{"formula": "monoclinic Ga₂O₃", "case": "vacancy-hafnium pair (V_O–Hf_Ga)", "xc": "HSE", "remark": "Hf_Ga–v_O(+3) is lower with its parts further apart; shallow levels aren't counted", "upper limit of the stable charge-state range [e]": 3}
{"formula": "rhombohedral LaAlO₃", "sg": "R-3c", "case": "hydrogen-hydrogen pair (Hᵢ–Hᵢ)", "xc": "HSE", "remark": "shallow levels aren't counted", "upper limit of the stable charge-state range [e]": 2, "lowest stable net charge [e]": -2}